Simulation summary

When a Zn atom (bonded to 3 O at 1.89 to 1.96 Å) in low-density amorphous InGaZnO4 (4.75 g/cm³) (pristine structure from quench run 2) is calculated with LAK on r²SCAN geometries (remark: such values missed their lab check; a learned potential made the glass), the ⁶⁷Zn NMR quadrupolar coupling parameter C_Q is 50.8 MHz.